DFT-PBEsol gives V2AgPd5 [I4/mmm] (remark: not the ground state) a lowest optical phonon at the zone centre (negative if imaginary) of 60.38 cm⁻¹. PET-OMat-S (machine-learned potential) gives Sc2NS [#194] a lowest optical phonon at the zone centre (negative if imaginary) of 124.1 cm⁻¹. DFT-r2SCAN gives CsNO3 [#59] (+2% biaxial strain in the (100) plane, other dimensions held) a lowest optical phonon at the zone centre (negative if imaginary) of 42.35 cm⁻¹, a mean electronic relative permittivity of 2.344 and a long-wavelength refractive index (mean over directions) of 1.531. In experiments on unstrained CsNO3 (hexagonal, P31), the refractive index is 1.55. DFT-HSE06 predicts that CsPbCO3F [P-6m2] (+1.5% biaxial strain in the (0001) plane) (remark: doubtful) has a lowest optical phonon at the zone centre (negative if imaginary) of -93.64 cm⁻¹. DFT-HSE06 gives BaAuCd3 [#107] a lowest optical phonon at the zone centre (negative if imaginary) of 49.60 cm⁻¹. PET-MAD-S 1.6 (machine-learned potential) predicts that InAlBSb3 [#8] has a lowest optical phonon at the zone centre (negative if imaginary) of 58.42 cm⁻¹. MACE-MPA-0 (machine-learned potential) predicts that Sr2IrPtN2 [#47] has a lowest optical phonon at the zone centre (negative if imaginary) of 40.56 cm⁻¹. DFT-r2SCAN gives InGa4PSb4 [R3m] a lowest optical phonon at the zone centre (negative if imaginary) of 31.64 cm⁻¹. PET-MAD-S 1.6 (machine-learned potential) predicts that HgGaSbTe [#160] has a lowest optical phonon at the zone centre (negative if imaginary) of 27.63 cm⁻¹, a mean lattice thermal conductivity at 300 K of 2.465 W/(m K), a lattice thermal conductivity across the c axis at 300 K of 2.629 W/(m K), a lattice thermal conductivity along the c axis at 300 K of 2.138 W/(m K) and a mean lattice thermal conductivity at 300 K with a single isotope of each element of 2.488 W/(m K). DFT-HSE06 predicts that CaAu2P [Cm] has a lowest optical phonon at the zone centre (negative if imaginary) of 49.66 cm⁻¹. DFT-PBEsol gives CdSc4P4S [#160] a lowest optical phonon at the zone centre (negative if imaginary) of 25.46 cm⁻¹, a mean electronic relative permittivity of 8.053 and a long-wavelength refractive index (mean over directions) of 2.838. DFT-r2SCAN gives MgRuGa [Pmmm] (+1.6% biaxial strain in the (100) plane) a lowest optical phonon at the zone centre (negative if imaginary) of 142.7 cm⁻¹. MACE-MPA-0 (machine-learned potential) predicts that GeSi10C [#156] (+0.75% biaxial strain in the (11-20) plane) has a lowest optical phonon at the zone centre (negative if imaginary) of 58.57 cm⁻¹. MACE-MPA-0 (machine-learned potential) gives NbCuZn [#63] a lowest optical phonon at the zone centre (negative if imaginary) of 59.23 cm⁻¹. GFN1-xTB (tight binding) predicts that Pb5Se4Te [#166] (-1% biaxial strain in the (0001) plane) has a lowest optical phonon at the zone centre (negative if imaginary) of -60.75 cm⁻¹. r2SCAN+rVV10 gives GeSiC3 [#166] a lowest optical phonon at the zone centre (negative if imaginary) of 115.9 cm⁻¹.